| Formula | Space group | System | Theory | Result |
|---|---|---|---|---|
| monoclinic Pd3Ag2Au | P21/m | Au-197 Mossbauer data | r2SCAN meta-GGA | Au quadrupole splitting -0.43 mm/s; Au-site Vzz -3.95 ×10²¹ V/m²; EFG asymmetry parameter η at the Au site 0.41 |
| rhombohedral Mg2IrAl3 | R-3m | Ir-193 Mossbauer data | r2SCAN meta-GGA | Ir quadrupole splitting -0.93 mm/s; Ir-site Vzz -6.01 ×10²¹ V/m²; EFG asymmetry parameter η at the Ir site 0.00 |
| rhombohedral BiIrS2 | R-3m | Ir-193 Mossbauer data | r2SCAN meta-GGA | Ir quadrupole splitting 2.14 mm/s; Ir-site Vzz 13.9 ×10²¹ V/m²; EFG asymmetry parameter η at the Ir site 0.00 |
| orthorhombic K5AuO2Br2 | Pbam | Au-197 Mossbauer data | r2SCAN+rVV10 | Au quadrupole splitting -6.19 mm/s; Au-site Vzz -58.3 ×10²¹ V/m²; EFG asymmetry parameter η at the Au site 0.08 |
| Mg16AuZn12 | Cm | 197Au Mössbauer spectrum | r2SCAN meta-GGA | Au quadrupole splitting 1.44 mm/s; Au-site Vzz 13.3 ×10²¹ V/m²; EFG asymmetry parameter η at the Au site 0.35 |
| orthorhombic La2AgAuZn4 | Amm2 | Au-197 Mossbauer data | r2SCAN meta-GGA | Au quadrupole splitting 2.70 mm/s; Au-site Vzz 24.8 ×10²¹ V/m²; EFG asymmetry parameter η at the Au site 0.41 |
| monoclinic Cs2IrO2F4 | C2/m | Ir-193 Mossbauer data | r2SCAN meta-GGA | Ir quadrupole splitting 8.97 mm/s; Ir-site Vzz 51.2 ×10²¹ V/m²; EFG asymmetry parameter η at the Ir site 0.93 |
| orthorhombic Na2PdAuIn4 | Amm2 | Au-197 Mossbauer data | r2SCAN meta-GGA | Au quadrupole splitting 2.13 mm/s; Au-site Vzz 20.0 ×10²¹ V/m²; EFG asymmetry parameter η at the Au site 0.14 |
| hexagonal Mg3IrPd2Ga3 | P-62m | Ir-193 Mossbauer data | r2SCAN meta-GGA | Ir quadrupole splitting 2.65 mm/s; Ir-site Vzz 17.2 ×10²¹ V/m²; EFG asymmetry parameter η at the Ir site 0.00 |
| Tl2IrF6 | I4/mmm | 193Ir Mössbauer spectrum | r2SCAN meta-GGA | Ir quadrupole splitting -6.34 mm/s; Ir-site Vzz -41.1 ×10²¹ V/m²; EFG asymmetry parameter η at the Ir site 0.00 |
| orthorhombic Sc5IrAu2 | Pbam | Au-197 Mossbauer data | r2SCAN meta-GGA | Au quadrupole splitting -3.44 mm/s; Au-site Vzz -30.3 ×10²¹ V/m²; EFG asymmetry parameter η at the Au site 0.67 |
| FeInIrO6 | P-31c | 193Ir Mössbauer spectrum | r2SCAN meta-GGA | Ir quadrupole splitting 0.55 mm/s; Ir-site Vzz 3.42 ×10²¹ V/m²; EFG asymmetry parameter η at the Ir site 0.55 |
| hexagonal TiAuIn | P63/mmc | Au-197 Mossbauer data | r2SCAN meta-GGA | Au quadrupole splitting 1.94 mm/s; Au-site Vzz 18.2 ×10²¹ V/m²; EFG asymmetry parameter η at the Au site 0.13 |
| rhombohedral Mg2Pd4AuSb | R-3m | Au-197 Mossbauer data | r2SCAN meta-GGA | Au quadrupole splitting 0.04 mm/s |
| monoclinic RhAuBi3 | P21/c | Au-197 Mossbauer data | r2SCAN+rVV10 | Au quadrupole splitting -0.95 mm/s; Au-site Vzz -8.81 ×10²¹ V/m²; EFG asymmetry parameter η at the Au site 0.29 |
| orthorhombic Gd2RhAu | Amm2 | Au-197 Mossbauer data | r2SCAN meta-GGA | Au quadrupole splitting 1.80 mm/s; Au-site Vzz 15.9 ×10²¹ V/m²; EFG asymmetry parameter η at the Au site 0.64 |
| monoclinic Co2IrNb4Se12 | C2/m | Ir-193 Mossbauer data | r2SCAN+rVV10 | Ir quadrupole splitting 4.94 mm/s; Ir-site Vzz 30.7 ×10²¹ V/m²; EFG asymmetry parameter η at the Ir site 0.53 |
| orthorhombic Hf2ZrNi2AuZn3 | Amm2 | Au-197 Mossbauer data | r2SCAN meta-GGA | Au quadrupole splitting 1.83 mm/s; Au-site Vzz 17.2 ×10²¹ V/m²; EFG asymmetry parameter η at the Au site 0.12 |
| orthorhombic Zr2Rh5Ir | Pbam | Ir-193 Mossbauer data | r2SCAN meta-GGA | Ir quadrupole splitting -1.37 mm/s; Ir-site Vzz -8.88 ×10²¹ V/m²; EFG asymmetry parameter η at the Ir site 0.03 |
| Sr4Au2O | I4/mmm | 197Au Mössbauer spectrum | r2SCAN meta-GGA | Au quadrupole splitting 1.35 mm/s; Au-site Vzz 12.7 ×10²¹ V/m²; EFG asymmetry parameter η at the Au site 0.00 |
| orthorhombic TaNb2Ir | Ama2 | Ir-193 Mossbauer data | r2SCAN meta-GGA | Ir quadrupole splitting 0.34 mm/s; Ir-site Vzz 2.07 ×10²¹ V/m²; EFG asymmetry parameter η at the Ir site 0.61 |
| CaScTiIr2 | I-4m2 | 193Ir Mössbauer spectrum | r2SCAN meta-GGA | Ir quadrupole splitting -4.22 mm/s; Ir-site Vzz -27.3 ×10²¹ V/m²; EFG asymmetry parameter η at the Ir site 0.17 |
| V4AuInC2 | P-6m2 | 197Au Mössbauer spectrum | r2SCAN meta-GGA | Au quadrupole splitting -2.47 mm/s; Au-site Vzz -23.2 ×10²¹ V/m²; EFG asymmetry parameter η at the Au site 0.00 |
| monoclinic Sr4IrIn | C2/c | Ir-193 Mossbauer data | r2SCAN meta-GGA | Ir quadrupole splitting -4.62 mm/s; Ir-site Vzz -29.8 ×10²¹ V/m²; EFG asymmetry parameter η at the Ir site 0.16 |